DFT results

As measured, Sb2S3 (orthorhombic, Pnma) has a band gap of 1.7 eV (300 K). HSE06+D3(BJ) gives Sb₂S₃ in P2₁/m, monoclinic a computed bandgap of 1.45 eV.

GGA-PBEsol predicts that RbNiO₆I in P312, trigonal (at 6 GPa) has a computed bandgap of 1.29 eV.

HSE predicts that Au₂PdIn in I4/mmm, tetragonal has a computed bandgap of 0.00 eV.

HSE predicts that HoSb₂O₄I in P4/mmm, tetragonal has a computed bandgap of 1.54 eV.

HSEsol gives NiAs-type VS in P63/mmc a computed bandgap of 0.00 eV.

HSE predicts that BaGa₂B₂O₇ in Cmcm, orthorhombic (-3% biaxial strain in the (001) plane) has a computed bandgap of 6.02 eV.

r²SCAN gives Ru₅Pt₄ in I4/mmm, tetragonal (+3% uniaxial strain along [110], other dimensions held) a computed bandgap of 0.00 eV.

vdW-DF-cx gives La5Nb2O12 in C2/m (+2.25% uniaxial strain along [100]) a computed bandgap of 0.00 eV.

HSE06+D3(BJ) predicts that C₂₀Cl₁₄N₄ in P-1, triclinic (at 3 GPa) has a computed bandgap of 1.96 eV.

MVS predicts that La2YIn3Se6 in C2/m has a computed bandgap of 1.19 eV.

When Mn3Ga (tetragonal DO22, I4/mmm) at ambient pressure is measured, the band gap is 0 eV (a metal, no gap). BEEF-vdW gives Mn₃Ga in Pmm2, orthorhombic (at 4 GPa) a computed bandgap of 0.00 eV.

HSE gives HfZr₇B₄N₄ in Cm, monoclinic a computed bandgap of 0.00 eV.

MS0 gives SbSO in I4/mmm, tetragonal a computed bandgap of 0.00 eV.

HSE gives Pb3Cd2Se5 in R-3m a computed bandgap of 1.09 eV.

As measured, PbSe (Fm-3m) has a band gap of 0.28 eV (300 K, direct). HSE gives PbSe in I4/mmm, tetragonal a computed bandgap of 1.04 eV.

r2SCAN+D3(BJ) gives MgRuIn in Amm2, orthorhombic (-1.2% biaxial strain in the (001) plane) a computed bandgap of 0.00 eV.

LC-ωPBE gives BeCd3Te4 in I-42m (+3.38% shear strain between [100] and [001]) a computed bandgap of 6.29 eV.

vdW-DF3-opt2 gives SnPt₂MoTe₈ in P2/m, monoclinic a computed bandgap of 0.00 eV.

MS-B86bl predicts that YGa3N4 in Pmm2 has a computed bandgap of 1.46 eV.

HSE predicts that Ba2InBiO6 in P4/mmm (P4/mmm order with 67% unlike pairs) has a computed bandgap of 0.40 eV.

HSE12s gives Cs₂RbKCd₄P₄ in C2/m, monoclinic (+2% biaxial strain in the (010) plane) a computed bandgap of 0.81 eV.

GGA-PBEsol predicts that PtCu in C2, monoclinic (-1.2% biaxial strain in the (100) plane) has a computed bandgap of 0.00 eV.

WC predicts that BaSn₂Te₃ in P-3m1, trigonal has a computed bandgap of 0.59 eV.

DD-r2SCANH predicts that PbGeBr4 in C2/m has a computed bandgap of 3.56 eV.

HISS predicts that hexagonal MnNiSi (at 1.5 GPa) has a computed bandgap of 0.00 eV.

r²SCAN gives V₂Co₄PtGeSi₄ in I4mm, tetragonal (at 5 GPa) a computed bandgap of 0.00 eV.

r²SCAN predicts that BaNbP2O8 in P-3m1 (+3.38% shear strain between [0001] and [1-100]) (remark: doubtful: a missing or small moment may come from starting with too little spin, or none) has a computed bandgap of 0.00 eV.

rVV10 gives C₄H₉PO₄Te in Pc, monoclinic a computed bandgap of 2.76 eV.

r²SCAN gives Ba₄BiI₅ in Immm, orthorhombic (+3.38% shear strain between [010] and [001]) a computed bandgap of 1.56 eV.

HSE gives Li14MnCuO9 in P3 (+3% biaxial strain in the (0001) plane) (remark: doubtful) a computed bandgap of 0.97 eV.

HSE gives Cu₂MnSbS₄ in Fmm2, orthorhombic (spins parallel) a computed bandgap of 0.00 eV.

WC predicts that SrPbIn₂Al₂Te₈ in P422, tetragonal has a computed bandgap of 0.77 eV.